| Compound | Symmetry | Case | Method | Remark | Energy of formation [eV per atom] |
|---|---|---|---|---|---|
| AsSc$_3$SeTe$_5$ | - | sheet | DFT (r2SCAN) | - | -1.00 |
| CdRuPSb | R3m | - | DFT (r2SCAN) | doubtful: it includes the strain energy of another functional's geometry | 0.05 |
| Au$_2$Ni$_3$Sb$_2$ | Cm | - | MACE-MPA-0 (machine-learned potential) | - | -0.08 |
| ordered Ge$_{0.75}$Sn$_{0.25}$O$_2$ | C2/m | - | DFT (PBEsol) | - | -1.76 |
| Sr2ZrTiO6 | P4mm | - | SevenNet-l3i5 (machine-learned potential) | - | -3.15 |
| Co$_2$Hg$_9$K | P6/mmm | - | PET-OMat-S (machine-learned potential) | - | 0.14 |
| HfSn$_3$Te$_8$ | P2/m | - | vdW-DF | doubtful: it includes the strain energy of another functional's geometry | -0.18 |
| Pt3Ni3Sn2 | P-4m2 | - | RPBE | - | -0.30 |
| Br$_4$PbSn | P4/nmm | - | rVV10 | - | -0.99 |
| N$_5$Sc$_3$Y$_2$ | I4/mmm | - | DFT (PBEsol) | - | -1.95 |
| SnSSe | P21/m | - | optB88-vdW | - | -0.38 |
| IrO$_4$Ru | Cmmm | - | MS2 | doubtful: it includes the strain energy of another functional's geometry | -0.93 |